Calculated properties

## near-interface Ga dangling bond with three N back-bonds at SiO<sub>2</sub> on both polar faces of GaN, 0.7 Å into the GaN from interface 1, the Ga face, (0001), of GaN against SiO2, total charge 0, reaction: Ga-H → bare Ga + H on a nearby anion
RPBE results
remark: one path at one site in one model; not checked against measurements
ΔE = E<sub>final</sub> − E<sub>initial</sub>: 1.75 eV